Calculations on Pt-site Be (Be_Pt) in PtTe (space group R-3m) (substituted fraction x = 1/14) with DFT (r2SCAN) yield a D(E) averaged from about 0.4 eV below to about 0.4 eV above E_F of 0.442 states/eV per atom.
With PET-MAD-S 1.6 (machine-learned potential), we obtain for a (001)-oriented RhS4Ti2 surface (space group C2/m) (10.4 Å slab) a surface energy σ of 1.7 J m-2.
Calculations on Hf2S4TaTe2 (space group P3m1) with r2SCAN+D3(BJ) yield a D(E) averaged from about 0.4 eV below to about 0.4 eV above E_F of 0.342 states/eV per atom.
Calculations on a 2D slab of Br6Ca2Hg (space group C2/m) (1L) with HSE12s+SOC yield an electron affinity of 4.4 eV.